Computed values

| crystal | space group | method | electronic mean free path ℓ at T = 300 K calculated with r²SCAN [nm] |
|---|---|---|---|
| LiPd2Al | Fm-3m | phonons alone in r²SCAN, at 300 K | 19.3 |
| Ga1 Ni2 Y2 | Immm | phonons alone in r²SCAN, at 300 K | 4.9 |
| PrPd2Ag7 | P4/mmm | phonons alone in r²SCAN, at 300 K | 22.5 |
| MgCu2-type SrAl2 | Fd-3m | phonons alone in r²SCAN, at 300 K | 7.9 |
| Na2PdH2 | I4/mmm | phonons alone in r²SCAN, at 300 K | 28.7 |
| B2 C3 Th3 | P2/m | phonons alone in r²SCAN, at 300 K | 4.5 |
| B6 Th1 | Pm-3m | phonons alone in r²SCAN, at 300 K | 15.5 |
| Cs1 Rh2 Sb2 | I4/mmm | phonons alone in r²SCAN, at 300 K | 11.5 |